Computed values

* OH-functionalized 4H-SiC(0001) with one group on each top-layer Si atom, reaction O-H* + Ru(EtCp)2 → O-Ru(EtCp)* + EtCpH (Ru(EtCp)2 = bis(ethylcyclopentadienyl)ruthenium), cell footprint 0.98 nm², gas pressure set to 10 Pa: transition-state theory on r2SCAN+rVV10 (remark: this method missed its lab check on sticking probabilities; a higher saddle may lie on the way; crowded by its periodic images; on the hexagonally stacked one of this polytype's two terraces; the saddle covers only part of the step) Arrhenius activation energy of the reaction from the adsorbed state (250 °C) 2.78 eV, log10 of the prefactor of the reaction from the adsorbed state in s⁻¹ (250 °C) 11.5, log10 of the rate constant of the reaction from the adsorbed state in s⁻¹ (250 °C) -15.3, log10 of the reverse rate constant in s⁻¹ (250 °C) 10.7, log10 of the reaction probability per collision (250 °C) -26.3
* alpha-cristobalite SiO$_2$ (101) surface, single silanol coverage 4.9 /nm², reaction Y-O-H* + Hf(NMe2)4 → Y-O-Hf(NMe2)3* + HNMe2 (next cycle's ligand exchange; following O-H* + YCp3 → O-Y(C5H5)2* + CpH and then O-Y(C5H5)2* + H2O → O-Y(C5H5)(OH)* + CpH and then O-Y(C5H5)(OH)* + H2O → O-Y(OH)2* + CpH; the grafted Y is bonded to three O and one OH of the surface), A = 1.63 nm² per surface cell: RPBE//r2SCAN+rVV10 (remark: r2SCAN+rVV10 missed its lab check on barriers; a barrierless path may exist; a lower path may exist; a surface group had already gained or lost an atom, unlike in the equation; the reference surface relaxed to a lower form; the starting fragment isn't quite the equation's) activation barrier (from the adsorbed state) 0.27 eV, transition-state energy (relative to the separated reactants) 0.32 eV, reverse barrier (from the adsorbed products) 0.76 eV
* rutile TiO$_2$ with 1 Ti replaced by Ge in a supercell of 8 formula units, stress-free, space group C2/m, the ideal rutile cell's axes a ≤ b, single domain at 0 K and fixed strain: DFT (LDA) (remark: the same calculation in r2SCAN+rVV10 missed its lab check; undoped rutile TiO2 comes out much too soft) mean static permittivity 136, static permittivity along a 128, static permittivity along b 128, static permittivity along c 152
* gas-phase ligand exchange Al(CH3CH(CH3)O)(CH3)2 + Si2H6 → AlH(CH3CH(CH3)O)(CH3) + CH3SiH2SiH3: CCSD(T)//ωB97X-D3(BJ) (remark: not checked against measurements) reaction enthalpy at 298 K 6.0 kJ/mol
* beta-Si$_3$N$_4$ in P6$_3$/m, hexagonal, Si-site P, net magnetization 1 μB (q = -2), 0 μB (q = -3): hybrid DFT (HSE06) (remark: it has rearranged away from the named sites; one charge is never the lowest (negative U); such values missed their lab check) relaxation energy (charge -2, from the geometry of charge -3) 1.34 eV, Huang Rhys factor (charge -2, from the geometry of charge -3) 27, effective phonon energy (charge -2, along the -2/-3 configuration coordinate) 44 meV, relaxation energy (charge -3, from the geometry of charge -2) 1.30 eV, Huang Rhys factor (charge -3, from the geometry of charge -2) 23, effective phonon energy (charge -3, along the -2/-3 configuration coordinate) 52 meV
* vacuum-separated HfO$_2$ (110) slab containing 6 cation planes and constructed from the tetragonal structure (space group P42/nmc), indices for (a, b, c) = (3.6, 3.6, 5.2) Å, substitutional NH on O sites, 2 per 26 Å² on each side: PBEsol on r2SCAN+rVV10 geometries (remark: not checked against measurements) energy of the crystal that it was cut from relative to the bulk monoclinic (P21/c) phase 134.8 meV per cation
* clean tungsten (110) surface, reaction [C2H5O]* + Ru(EtCp)2 → EtCp* + [C2H5O]Ru(EtCp) (Ru(EtCp)2 = bis(ethylcyclopentadienyl)ruthenium) at a full inhibitor layer of ethanol (bound by EtOH → C2H5O* + ½ H2; 6.7 per nm²), less one molecule per cell,, A = 1.48 nm² per cell: rev-vdW-DF2//r2SCAN+rVV10 (remark: not checked against measurements; an inhibitor lifts off the surface, over an unknown barrier; includes a rearrangement of the surface; the reference layer relaxed to a lower form; the top may be a constrained point on the way into the layer) transition-state energy (relative to the separated reactants) 2.71 eV
* HfCl$_4$ on clean Ta-terminated θ-TaN(0001), non-dissociative adsorption, θ = 1.12 nm⁻²: r2SCAN+rVV10 (remark: partly dissociated, with a bond stretched by over 18%; the surface is metastable, as it has a lower form; at best metastable, as a reacted form is lower in r2SCAN+rVV10) deformation energy of the surface 0.22 eV, deformation energy of the adsorbate 3.00 eV, interaction energy of the deformed adsorbate and surface -6.84 eV, nonlocal dispersion term of the adsorption energy -0.79 eV, zero-point energy change on adsorption 0.02 eV, highest harmonic wavenumber of the adsorbate 349 cm-1
* (2×2)-O_fcc/Ir(111) at θ_O = 0.25, C atom (in CH3; bonded to 3 H, and to O of the surface) of reacted AlMe2Cl (split into CH3AlCl (on Ir and O) and CH3 (on O)), coverage 0.98 × 10¹⁴ cm⁻²: r2SCAN ΔSCF on r2SCAN+rVV10 geometries (remark: its lab check passed, but had no case like this; other products may be lower) core-level C 1s binding energy (from the Fermi level, calibrated to one measured line) 285.44 eV
* clean copper (111) surface, HfCl4 adsorbed on a full inhibitor layer of benzotriazole (bound by benzotriazole → C6H4N3* + ½ H2; 4.7 per nm²), cell footprint 1.48 nm², gas pressure set to 10 Pa: transition-state theory on optB88-vdW//r2SCAN+rVV10 (remark: not checked against measurements; with estimated vibrations) log10 of the equilibrium fractional coverage by the intact molecule, ignoring reactions (250 °C) -9.2
* WF6 adsorbed on amorphous Al2O3 with 7.2 OH per nm², coverage 0.90 per nm², intact: HSE06-D3//r2SCAN+rVV10 (remark: not checked against measurements; one small patch, and a learned potential made the glass; the surface is metastable, as it has a lower form; a bond of the surface opens) adsorption energy (negative if bound) -1.36 eV
* amorphous phase of In-Ga-Zn-O with 1:2:1 cation stoichiometry, Ga atom (bonded to 5 O at 1.85 to 1.98 Å), quenched structure 3, no defects: HSE06 on r2SCAN geometries (remark: such values missed their lab check; a learned potential made the glass; the sign means little, as η is near 1) quadrupole coupling C_Q of ⁷¹Ga 12.9 MHz
* a 6-atom Au cluster on Ru(0001), unreacted with the surface: DFT (PBEsol) (remark: the same calculation in r2SCAN+rVV10 missed its lab check; a larger cell may hold a lower, longer shape) energy of the heaped or upright form less the flat-lying form 0.49 eV
* interstitial O in amorphous In-Ga-Zn oxide (In:Ga:Zn = 1:4:1), at a site where it rests at charge 0 as a peroxide ion, with O bonded to Ga at 1.91 Å, Zn at 1.94 Å, and O bonded to Ga at 1.86 Å, In at 2.26 Å: DFT (r2SCAN) (remark: a learned potential made the glass; not checked against measurements, and a related check on crystals missed; a single hole may be bound too weakly; one site in one model; includes a lasting rearrangement of the glass) transition level below conduction band (0/-1) 0.77 eV, transition level above valence band (0/-1) 1.06 eV
* oxygen-vacancy–nitrogen complex near the interface of an amorphous Al$_2$O$_3$ film on amorphous InGaZn$_4$O$_7$, 0.2 Å deep in a-InGaZn$_4$O$_7$, measured from interface 2: TASK (remark: one site in one model; includes a wider rearrangement of the stack; the same calculation in HSE06 missed its lab check) transition level above valence band of amorphous InGaZn4O7 (+3/-1) 1.03 eV
* amorphous phase of In-Ga-Zn-O with 4:2:3 cation stoichiometry, O atom (bonded to 2 In and 2 Ga; 2.94 Å from the defect) at an O vacancy holding two H (charge 0; as two H on metals; the missing O was bonded to 3 In and 1 Zn; nearest metals Zn at 2.1 Å, In at 2.2 Å, In at 2.3 Å, In at 2.5 Å and Zn at 3.1 Å): DFT (r2SCAN) (remark: such values missed their lab check; a learned potential made the glass) quadrupole coupling C_Q of ¹⁷O 3.76 MHz, field-gradient asymmetry η 0.40
* the aqueous cleavage of the Si-N bond of Si(NHSiH3)2(NH2)-NH2 (a cluster model of silicon nitride) by HF with H3O⁺, 3 further explicit waters, etchant at 1 mol/L, its parts already together, associative path: ωB97M-V/SMD//B3LYP-D4 (remark: this method missed its lab check; no saddle was found, so a constrained structure stands in for it) electronic energy of the third transition state relative to the separated reactants (Si-N breaks) -128.9 kJ/mol
* InGaZnO$_4$ in the amorphous phase, O atom (bonded to 2 Ga and 2 Zn; 3.36 Å from the defect) at an O vacancy (charge +2; the missing O was bonded to 2 Ga and 1 Zn; nearest metals Ga at 2.3 Å, Zn at 2.4 Å, Ga at 2.4 Å, Ga at 3.1 Å and In at 3.5 Å): LAK on r2SCAN geometries (remark: such values missed their lab check; a learned potential made the glass) quadrupole coupling C_Q of ¹⁷O 3.30 MHz
* dissociative electron attachment to gas-phase CF$_3$CHFCHF$_2$ yielding CHF$_2$CHCF$_3$⁻ + F, parent molecule: 1,1,1,2,3,3-hexafluoropropane: B2GP-PLYP-D3(BJ)//ωB97X-D3(BJ) (remark: not checked against measurements) thermochemical threshold energy at 0 K 2.22 eV
* gas-phase reaction CpH → Cp + H: CCSD(T)//PBE0-D3(BJ) reaction enthalpy at 298 K 345.9 kJ/mol
* C in Fd-3m, cubic, 90° Shockley partials, Burgers vector 1/6⟨112⟩, line along ⟨110⟩, glide plane (111), core structure: glide set, with the double-period reconstruction, dipole array with cores 12 Å apart: DFT (r2SCAN) (remark: not checked against measurements) shortest C-C bond (at the core) 1.48 Å, longest C-C bond (at the core) 1.71 Å
* interstitial O in non-crystalline Ga-Zn oxide of metal ratio Ga:Zn = 5:1, at a site where it rests at charge 0 as a peroxide ion, with O bonded to Ga at 1.84 Å, and O bonded to Ga at 1.87 Å, Ga at 1.93 Å, Fermi level at the conduction band minimum, against ½O2: DD-PBE0 (remark: a learned potential made the glass; not checked against measurements, and a related check on crystals missed; a single hole may be bound too weakly; one site in one model; a lower form of another sort isn't counted) formation energy (charge -1) -0.49 eV
* RuSi in Pm-3m, cubic, freestanding (110) thin film (t = 0.41 nm), 2 monolayers: DFT (r2SCAN) relaxed interlayer spacing (layers 1 and 2 from the top) 1.975 Å
* *SiH$_4$ → *SiH$_3$ + *H on Mo(110) predosed with chlorine to 8.9 atoms nm⁻², in-plane cell area 1.12 nm²: RPBE//rev-vdW-DF2 (remark: the layer rearranges into a higher form than its reference, and a lower one may exist; the barrier may be far too high, as the top wasn't joined to the reactant; getting through the layer probably has a higher barrier; no saddle, as the path falls straight to the products) energy of the proposed path's top above the separately adsorbed products 0.19 eV, energy of the proposed path's top relative to the gas-phase reactant 1.40 eV